When Sr on La's site next to a vacancy of O in hexagonal La2O3 in P-3m1 (charge -1, on the O site with 6 La at 2.73 Å, atom: O with 3 La at 2.33 to 2.40 Å and 1 Sr at 2.45 Å, 2.4 Å from the defect) is calculated with r²SCAN ΔSCF (remark: such values missed their lab check), the O 1s XPS chemical shift vs. the equivalent site in the defect-free crystal is -0.33 eV, the O 1s XPS chemical shift vs. the mean of all oxygen sites in the defect-free crystal is -0.20 eV, the O 1s initial-state CLS vs. the equivalent site in defect-free bulk is -0.29 eV and the ΔE<sub>B</sub>(O 1s) due to final-state effects (vs. the same site in the pristine host) is -0.04 eV. We ran r²SCAN ΔSCF on r²SCAN+rVV10 geometries on an O atom (in C8H20HfO4; bonded to C and Hf, and to Si of the surface) of reacted Hf(OEt)4 (split into C6H15HfO3 (on O) and C2H5O (on Si)) on amorphous SiO<sub>2</sub> with a surface OH density of 4.1 nm⁻² (adsorbed at an areal density of 0.34/nm²) (remark: not checked against measurements; one small patch, and a learned potential made the glass; the surface is metastable, as it has a lower form; other products may be lower) and found that its core-level O 1s binding-energy shift (relative to O bonded to C and Hf in gaseous Hf(OEt)4, a mean over 4 such atoms) is 1.70 eV, its initial-state part of the O 1s shift (relative to O bonded to C and Hf in gaseous Hf(OEt)4, a mean over 4 such atoms) is 1.97 eV and its final-state (screening) part of the O 1s shift (relative to O bonded to C and Hf in gaseous Hf(OEt)4, a mean over 4 such atoms) is -0.27 eV.